Calculated properties

the reaction Cu(hfac)(cod)* → Cu(cod)* + hfac* on Al-terminated θ-CuAl2(001) precovered with 21.9 Cu per nm², 1.83 nm² cell, cod: 1,5-cyclooctadiene, hfac: hexafluoroacetylacetonate; harmonic transition-state theory on rev-vdW-DF2 (remark: this method missed its lab check on clean surfaces' barriers; the saddle has no imaginary mode on a rigid slab; the surface itself rearranges; counts from the reactant's rearranged layer; the layer is metastable; an earlier saddle may be higher; may be too fast, as any rise to the separated fragments isn't counted); log10 of the reaction probability per incident gas molecule at 300 °C 0.0